r2SCAN+U gives NiPdPuO6 in P-31c an ab-plane hole mass of 3.4 mₑ and a hole eff. mass (c direction) of 16 mₑ.
r2SCAN+rVV10 predicts that ZnB₁₂H₁₂ in P1̄, No. 2 has a hole effective mass at 16° from [1$\bar{1}$$\bar{1}$] of 3.6 mₑ, a hole mass 15° off the (010) normal of 7.1 mₑ and a hole eff. mass (15° from a) of 12 mₑ.
r2SCAN+rVV10 predicts that BiInTe$_{3}$ in P2$_{1}$/m, no. 11 has a hole effective mass along [010] of 0.28 mₑ, a hole mass along the a-axis of 3.7 mₑ and a hole eff. mass (c direction) of 30 mₑ.
r2SCAN+rVV10 gives C$_{6}$H$_{10}$O$_{5}$ in P2$_{1}$, no. 4 a hole band mass in a direction inclined at 19° to [001] of 4.4 mₑ, a hole effective mass along [010] of 11 mₑ and an effective hole mass along a direction tilted 19° from the normal to the b–c plane of 17 mₑ.
DFT-r2SCAN predicts that Rb$_{3}$TlBe$_{2}$F$_{8}$ in P$\bar{3}$m1, no. 164 has an ab-plane hole mass of 12 mₑ.
r2SCAN+rVV10 gives Cd$_{2}$AuGaTe$_{4}$ in I$\bar{4}$2m, no. 121 an ab-plane hole mass of 0.55 mₑ and a hole eff. mass (c direction) of 0.33 mₑ.
r2SCAN+rVV10 gives Ca$_{2}$MgSnCl$_{8}$ in P2/m, no. 10 a hole effective mass at 6° from [101] of 9.2 mₑ and an effective mass of holes in the plane normal to that direction of 0.72 mₑ.
DFT-r2SCAN predicts that RbPdRu$_{2}$O$_{8}$ in C2/m, no. 12 has a hole mass along the a-axis of 1.1 mₑ, a hole effective mass along [010] of 1.5 mₑ and an effective mass of holes along c* of 46 mₑ.